Simulation summary

We ran PBEsol on a neutral Ru vacancy in RuCuAg (I4mm) (27-atom cell) and found that its average outward relaxation of the first-neighbor shell around the defect is -0.024 angstrom and its maximum host-atom displacement Δr_max is 0.146 angstrom.
We ran PBE on a Pb_Al center in α-CaAlF₅ (C2/c) (1 out of 4) and found that its cell length a is 9.014 angstrom, its cell length b is 6.536 angstrom, its unit-cell edge length c is 7.699 angstrom, its doped-site bond distance d_avg, averaged over the 6 nearest neighbours is 2.238 angstrom and its lattice volume change on a per-atom basis is 7.343 %.